Task: estimate the r2SCAN+rVV10 result for C24H16Mo3N4O9 (space group C2).
Answer: mean Bader basin volume V_Bader of N 12.4 Å³, mean Bader basin volume V_Bader of H 6.5 Å³, mean Bader basin volume V_Bader of Mo 10.0 Å³, mean Bader basin volume V_Bader of C 10.6 Å³ and mean Bader basin volume V_Bader of O 18.3 Å³

Task: estimate the r2SCAN result for Mg5PdPt6 (space group Immm).
Answer: mean Bader basin volume V_Bader of Mg 5.1 Å³, mean Bader basin volume V_Bader of Pd 16.8 Å³ and mean Bader basin volume V_Bader of Pt 23.7 Å³

Q: What does r2SCAN+rVV10 give for K2PbSnCl6 (space group R3)?
A: The mean Bader basin volume V_Bader of K is 21.9 Å³, the mean Bader basin volume V_Bader of Pb is 25.5 Å³, the mean Bader basin volume V_Bader of Sn is 23.9 Å³ and the mean Bader basin volume V_Bader of Cl is 35.3 Å³.

Task: estimate the r2SCAN result for Zn5PtHf6 (space group Immm).
Answer: mean Bader basin volume V_Bader of Hf 15.9 Å³, mean Bader basin volume V_Bader of Pt 25.8 Å³ and mean Bader basin volume V_Bader of Zn 18.4 Å³

Task: estimate the r2SCAN+U result for CaMo3O13P3 (space group P21/m).
Answer: mean Bader basin volume V_Bader of Ca 13.1 Å³, mean Bader basin volume V_Bader of Mo 13.5 Å³, mean Bader basin volume V_Bader of P 2.8 Å³ and mean Bader basin volume V_Bader of O 15.2 Å³

Q: What does r2SCAN give for Ga4Ti8CN3 (space group P-3m1)?
A: The mean Bader basin volume V_Bader of Ti is 9.7 Å³, the mean Bader basin volume V_Bader of Ga is 21.1 Å³, the mean Bader basin volume V_Bader of C is 12.6 Å³ and the mean Bader basin volume V_Bader of N is 11.5 Å³.

Q: What does r2SCAN+rVV10 give for CsLi2Ca2Br7 (space group I4/mmm)?
A: The mean Bader basin volume V_Bader of Cs is 41.6 Å³, the mean Bader basin volume V_Bader of Li is 4.1 Å³, the mean Bader basin volume V_Bader of Ca is 13.1 Å³ and the mean Bader basin volume V_Bader of Br is 40.3 Å³.

Q: What does r2SCAN give for LaMg5Pt2 (space group Immm)?
A: The mean Bader basin volume V_Bader of La is 24.8 Å³, the mean Bader basin volume V_Bader of Mg is 10.1 Å³ and the mean Bader basin volume V_Bader of Pt is 49.4 Å³.